Computed values

[r2SCAN+rVV10] Pt8Cu3Ag5 (R-3m), (01-12) surface: surface energy = 1.80 J/m2